At the r²SCAN with HSE06 band edges level, Pb at the Zr position (Pb(Zr)) in Hf1 O4 Zr1 in Cmmm shows a zero phonon line (hole capture at charge -2) of 2.71 eV, a relaxation energy (hole capture at charge -2) of 0.90 eV, a mean phonon energy (hole capture at charge -2) of 68 meV, a lower bound on the Huang Rhys factor (hole capture at charge -2) of 13.2, a classical barrier to nonradiative capture (hole capture at charge -2) of 0.92 eV and an emission width at 300 K (hole capture at charge -2) of 0.62 eV.